[DD-PBE0 on HSE06 geometries] monoclinic HfO2, barium–sulfur complex (Ba_Hf–S_O), charge +1, spin 1/2, on the O site with 3 Hf at a mean 2.08 Å, about C1 symmetry, nucleus: Hf with 7 O at 2.09 to 2.27 Å and 1 S at 2.54 Å, 2.54 Å from the atom with the most spin (remark: this charge is never the stable one): integrated spin magnetization in the atom's Voronoi volume = 0.000 electrons